We ran HSE06 on AcTaO$_4$ (P2$_1$/c) and found that its calculated min. direct gap is 5.75 eV.
We ran HSE06 on Sb2Se5 (Cc) and found that its calculated min. direct gap is 1.05 eV.
When CuAlTe2 (I-42d) is calculated with HSE06, the calculated min. direct gap is 2.27 eV and the calculated E$_g$ (with SOC) is 2.04 eV. Measurements on it find a band gap of 2.06 eV (chalcopyrite, 300 K).
When HgGe$_5$Si$_2$SbAs (C2) is calculated with HSE06, the calculated min. direct gap is 1.37 eV.
We ran r²SCAN on Cs$_2$MgZn$_2$Te$_4$ (Ibam) and found that its calculated min. direct gap is 2.53 eV.
When ZnGaAlSiAs$_4$ (I$\bar{4}$) is calculated with HSEsol, the calculated min. direct gap is 1.71 eV and the mass per unit volume is 4.68 g/cc.
We ran HSE06 on AgCu$_2$PSe$_4$ (I$\bar{4}$) and found that its calculated min. direct gap is 0.94 eV.
We ran HSE06 on ZnGaPS (R3m) and found that its calculated min. direct gap is 1.53 eV and its calculated E$_g$ (with SOC) is 1.49 eV.
When Si$_3$N$_4$ (P6$_3$/m) is calculated with HSE06, the calculated min. direct gap is 5.55 eV. In the lab, Si3N4 (γ, spinel, Fd-3m) shows a band gap of 5.05 eV (direct).
When Li2Si(CN2)3 (R-3c) is calculated with r2SCANh, the calculated min. direct gap is 4.67 eV, the mass per unit volume is 2.34 g/cc and the energy relative to the most stable decomposition products is 124 meV/atom.
When PdTa$_2$O$_6$ (Immm) is calculated with HSE06, the calculated min. direct gap is 2.12 eV.
When HfO$_2$ (Pbcn) is calculated with HSE06, the calculated min. direct gap is 6.45 eV, the mass per unit volume is 9.49 g/cc and the energy relative to the most stable decomposition products is 22 meV/atom. When HfO2 (phase not stated) is measured, the smallest direct gap is 5.9 eV and the density is 10.108 g/cm³ (X-ray diffraction).
When Ga$_3$AlSe$_4$ (P3m1) is calculated with HSE06, the calculated min. direct gap is 2.20 eV.
When LiGa$_2$AsS$_2$ (I$\bar{4}$m2) is calculated with r²SCAN, the calculated min. direct gap is 1.51 eV.
When LiCaTa$_2$O$_4$F (P$\bar{6}$c2) is calculated with HSE06, the calculated min. direct gap is 2.64 eV.
When Ti$_2$PoO$_6$ (Pbcn) is calculated with r2SCANh, the calculated min. direct gap is 3.83 eV, the calculated E$_g$ (with SOC) is 3.13 eV, the mass per unit volume is 6.56 g/cc and the energy relative to the most stable decomposition products is 3 meV/atom.